Simulation summary

Q: What does PET-OMAD-S (machine-learned potential) give for TiIrCu4 (F-43m) (remark: without LO-TO splitting)?
A: The top optical phonon is 408 cm-1.

Task: estimate the SevenNet-l3i5 (machine-learned potential) result for Ni5GaSi (P4/mmm) (remark: without LO-TO splitting).
Answer: top optical phonon 375 cm-1

Task: estimate the DFT (PBEsol) result for Na3CaYS4 (P-43m) (on the lattice of Na3CaYSe4) (remark: without LO-TO splitting).
Answer: top optical phonon 257 cm-1

Task: estimate the SevenNet-l3i5 (machine-learned potential) result for cubic Sr6TaO8 (Fm-3m, cubic) (remark: without LO-TO splitting).
Answer: top optical phonon 521 cm-1

Task: estimate the MACE-MPA-0 (machine-learned potential) result for tetragonal Mg3Pt4Ga (P4/mmm, tetragonal) (remark: without LO-TO splitting).
Answer: top optical phonon 285 cm-1

Q: What does PET-MAD-S 1.6 (machine-learned potential) give for rhombohedral Fr3Cs2AgSbP (R3m, rhombohedral) (remark: without LO-TO splitting)?
A: The top optical phonon is 283 cm-1.

Q: What does SevenNet-0+D3(BJ) (machine-learned potential) give for orthorhombic CdZrF6 (Cmme, orthorhombic) (remark: without LO-TO splitting)?
A: The top optical phonon is 600 cm-1.

Task: estimate the EAM (force field) result for monoclinic Co2Pd2Ni3 (C2/m, monoclinic) (remark: without LO-TO splitting).
Answer: top optical phonon 256 cm-1

Q: What does MACE-MPA-0 (machine-learned potential) give for trigonal Ni2Co3Ge (P-3m1, trigonal) (remark: without LO-TO splitting)?
A: The top optical phonon is 237 cm-1.

Task: estimate the PET-OMat-S (machine-learned potential) result for rhombohedral AgNi2Sn4 (R-3m, rhombohedral) (remark: without LO-TO splitting).
Answer: top optical phonon 184 cm-1

Task: estimate the DFT (PBEsol) result for LaCuAuSn2 (I-4m2) (remark: without LO-TO splitting).
Answer: top optical phonon 199 cm-1

Task: estimate the DFT (PBEsol) result for trigonal TlAlW2O8 (P-3m1, trigonal) (remark: without LO-TO splitting).
Answer: top optical phonon 1027 cm-1

Q: What does DFT (PBEsol) give for trigonal Th2ZrO6 (P-3m1, trigonal) (remark: without LO-TO splitting)?
A: The top optical phonon is 593 cm-1.

Q: What does r2SCAN+D3(BJ) give for C20H20F6O4PS12 (P-1) (at 3 GPa) (remark: without LO-TO splitting)?
A: The top optical phonon is 3199 cm-1.

Q: What does DFT (PBEsol) give for tetragonal W2IrPtNi2 (P4mm, tetragonal) (remark: without LO-TO splitting)?
A: The top optical phonon is 253 cm-1.

Q: What does PET-OMat-S (machine-learned potential) give for Ti2Pt3Rh3 (R-3m) (remark: without LO-TO splitting)?
A: The top optical phonon is 245 cm-1.